DFT results

According to r²SCAN+rVV10, the reaction O-H* + Hf(MeCp)2Me(OMe) → O-Hf(MeCp)2Me* + MeOH (Hf(MeCp)2Me(OMe) = methoxo(methyl)bis(methylcyclopentadienyl)hafnium) on dehydrated a-SiO₂ (1.4 free OH nm⁻², strained and exposed Si) (cell footprint 1.45 nm²) (remark: one patch of a glass that a learned potential made; the slab has a lower form) has a H-O distance at the transition state (a bond that the reaction forms) of 1.20 Å, a Hf-O distance at the transition state (a bond that the reaction forms) of 2.60 Å, a O-H distance at the transition state (a bond that the reaction breaks) of 1.18 Å and a lower bound on the transition state's imaginary frequency of 487 cm-1.

At the r²SCAN+rVV10 level, the reaction N-H* + Hf(MeCp)2Me(OMe) → N-Hf(MeCp)2Me* + MeOH (Hf(MeCp)2Me(OMe) = methoxo(methyl)bis(methylcyclopentadienyl)hafnium) on Si(100)-(2×1), with one NH2 and one H on each dimer, and every NH2 on the same side of the row (1.18 nm² cell) shows a H-O distance at the transition state (a bond that the reaction forms) of 1.09 Å, a Hf-N distance at the transition state (a bond that the reaction forms) of 2.33 Å, a N-H distance at the transition state (a bond that the reaction breaks) of 1.43 Å and a lower bound on the transition state's imaginary frequency of 332 cm-1.